DFT results

vdW-DF2 run on BeHgZn2S4 (R3m), (11-20) facet, 9.4 Å film finished: E_vac − E_CBM = 4.54 eV
PBEsol+D3(BJ) run on Cs3ClBr2 (P-3m1), (10-10) facet, 13.0 Å film finished: E_vac − E_CBM = 1.11 eV
r²SCAN run on In5P2As3 (C2), (100) facet, 9.5 Å film finished: E_vac − E_CBM = 3.74 eV
WC run on RbMgCrBr6, slab cut parallel to the (11-20) plane, about 10 Å thick, with I for the outermost Br finished: E_vac − E_CBM = 5.34 eV
r²SCAN run on CsSnSe3 (P-1), (100) surface, 11.8 Å film finished: E_vac − E_CBM = 3.68 eV
r²SCAN run on Sn2NiF6, platinum at the nickel position (PtNi) in a sheet, 1 in 4 (remark: doubtful) finished: E_vac − E_CBM = 4.60 eV
HISS run on InGeS3 (P-31m), sheet, 2 layers finished: E_vac − E_CBM = 4.32 eV
HSEsol run on TiSi3C4 (Cm), (010) facet, 7.8 Å film finished: E_vac − E_CBM = 3.53 eV